Calculated properties

a-InGaZnO4, O atom (bonded to 3 In and 1 Zn; 3.48 Å from the defect) at an O vacancy holding one H (charge -1; as H on metal; the missing O was bonded to 3 In and 1 Ga; nearest metals In at 1.6 Å, In at 1.8 Å, In at 2.2 Å, Zn at 3.5 Å and Ga at 3.6 Å)
functional: DFT (r2SCAN)
remark: not checked against measurements; a learned potential made the glass; metals trap two of the electrons, and in HSE06 such forms are almost never as stable as charge +1; without the cell's charged background, about 0.2 eV higher per unit of positive charge; with the core hole its sign may differ
initial-state O 1s binding-energy shift (relative to its element's mean in the defect-free film): 0.17 eV
initial-state O 1s binding-energy shift (relative to the same atom without the defect): -0.11 eV